When the gas-phase reaction in which HCl adds oxidatively to the acetylacetonato complex Ir(acac)(CO)2 to produce IrH(acac)Cl(CO)2 (acac: acetylacetonate) is calculated with ωB97X-D3(BJ), the distance in the product between the formerly bonded Cl and H atoms is 2.79 Å, the Cl–H Mayer bond order in the product (broken bond) is 0.02, the length of the newly formed Ir–Cl bond in the product is 2.34 Å, the MBO(Ir–Cl) for the new bond in the product is 0.75, the length of the newly formed Ir–H bond in the product is 1.57 Å and the MBO(Ir–H) for the new bond in the product is 0.86.
We ran LAK on r²SCAN geometries on an O atom (bonded to 1 In, 1 Ga and 1 Zn at 1.82 to 2.17 Å) in amorphous 1:3:6 indium-gallium-zinc oxide (no defects, quench #1) (remark: such values missed their lab check; a learned potential made the glass) and found that its C_Q (e²qQ/h) of ¹⁷O is 4.46 MHz.
We ran CCSD(T)-corrected RPA+rSE//r²SCAN+rVV10 on SiMe3(NMe2) adsorbed on amorphous SiO2 with 4.1 OH per nm² (coverage 0.69 per nm², intact) (remark: not checked against measurements; one small patch, and a learned potential made the glass; the surface is metastable, as it has a lower form) and found that its adsorption energy, defined as E(adsorbate/surface) − E(surface) − E(free adsorbate) is -0.94 eV.
We ran HSE06 on N_O in amorphous In-Ga-Zn-O (In:Ga:Zn = 2:3:1) (O site, d(Ga–O) = 1.84, 1.87 Å and d(In–O) = 2.07 Å in the defect-free cell) (remark: a learned potential made the glass; not checked against measurements, and a related check on crystals missed; a single hole may be bound too weakly; one site in one model) and found that its donor ionization energy (1+/0) is 1.67 eV, its trap depth Ec − Et (0/1−) is 1.05 eV, its trap level Et − Ev (1+/0) is 1.02 eV and its acceptor ionization energy (0/1−) is 1.64 eV.